gas-phase ligand exchange Ru(Me-amd)2(CO)2 + BH3 → RuH(Me-amd)(CO)2 + BH2N(C(CH3)(NCH3))(CH3), Me-amd: N,N'-dimethylacetamidinate
functional: ωB97X-D3(BJ) (ωB97X-V for some structures)
reaction entropy at 298 K and 1 bar: 48.6 J/(mol K)
zero-point contribution to the reaction enthalpy: 9.5 kJ/mol

amorphous InGaZnO₄ with a low mass density of 5.24 g cm⁻³, O atom (bonded to 1 Ga and 3 Zn; to 1 Ga and 2 Zn without the defect; 3.40 Å from the defect) at an O vacancy (charge +2; the missing O was bonded to 1 In, 2 Ga and 1 Zn; nearest metals Ga at 1.9 Å, Ga at 2.0 Å, Zn at 2.1 Å, In at 2.5 Å and Zn at 3.7 Å)
functional: LAK on r2SCAN geometries
remark: such values missed their lab check; a learned potential made the glass; includes a lasting rearrangement of the glass
quadrupole coupling C_Q of ¹⁷O: -1.43 MHz

diamond cubic Si (space group Fd3̄m), Ta on a lattice site, charge 0, spin 1/2, about D2d symmetry, nucleus: Si with 4 Si at 2.35 to 2.36 Å, 3.88 Å from the atom with the most spin, mean of 4 alike
functional: HSE
net spin on the atom (in its Voronoi cell): 0.000 electrons
net p spin on the atom (in its PAW sphere): -0.001 electrons

the reaction SiClF* → SiF* + Cl* on Si/Ti-terminated C54-TiSi2(131) (axes a < b < c)
functional: harmonic transition-state theory on r2SCAN+rVV10//rev-vdW-DF2
remark: the same calculation in rev-vdW-DF2 missed its lab check on barriers; no saddle was found on the path
log10 of the forward rate constant in s⁻¹ (200 °C): 13.0
log10 of the forward rate constant in s⁻¹ (300 °C): 13.1
log10 of the forward rate constant in s⁻¹ (400 °C): 13.1
log10 of the backward rate constant in s⁻¹ (300 °C, per site at unit coverages): 9.1

BiPd2O4 (space group P-1), r2SCAN structure, axes a < b < c
functional: LAK + Boltzmann transport with a constant mean free path
remark: not checked against measurements; it has a gap, or nearly one, in some functional, so may be no metal
transverse orbital magnetoresistance Δρ/ρ (averaged over three axes, with field times mean free path at 100 T nm): 1.8 %
transverse orbital magnetoresistance Δρ/ρ (averaged over three axes, with field times mean free path at 1000 T nm): 52 %
longitudinal orbital magnetoresistance Δρ/ρ (averaged over three axes, with field times mean free path at 100 T nm): 0.93 %
longitudinal orbital magnetoresistance Δρ/ρ (averaged over three axes, with field times mean free path at 1000 T nm): 20 %

amorphous mixed oxide of indium, gallium and zinc in the atomic proportions 2:1:3, O vacancy (charge +1; the missing O was bonded to 2 In and 2 Zn; nearest metals In at 1.9 Å, Zn at 2.1 Å, In at 2.4 Å, Zn at 2.5 Å and Zn at 3.5 Å)
functional: LAK on r2SCAN geometries
remark: not checked against measurements; a learned potential made the glass; this form is never the stable one in HSE06
standard deviation of the whole ESR pattern from In, Ga and H hyperfine splittings: 320.4 mT
standard deviation of the whole ESR pattern from In, Ga and H hyperfine splittings (without the nucleus that adds most): 6.4 mT
participation ratio of the spin (as a share of a cell of about 160 atoms): 0.048

hydroxylated monoclinic HfO2(-111), with 2.3 terminal OH and 2.3 bridging OH per nm², band of the Hf-O stretch of OH bonded to Hf (mixed with the torsion of OH bonded to Hf; one mode per cell) at the reacting site before the step O-H* + SiMe3(NMe2) → O-SiMe3* + HNMe2, 1.3 nm² cell
functional: rev-vdW-DF2
mean length of the stretching bonds: 2.050 Å

polar Pca2₁ phase of Hf₀.₅Zr₀.₅O₂ with 6.25 cat.% Y and compensating vacancies on 1.56% of O sites, +1% biaxially strained (111) film, disorder represented by a single Hf₁₅Zr₁₅Y₂O₆₃ SQS, concerted polarization flip via Pbcm as the oxygens pass between cations from one side of their plane to the other
functional: DFT-LDA
remark: not checked against measurements
switching barrier: 155.4 meV per formula unit
energy of the reversed state relative to the start, with the dopants left in place: -0.2 meV per formula unit
spontaneous polarization (half the charge switched along c): 67.5 μC/cm²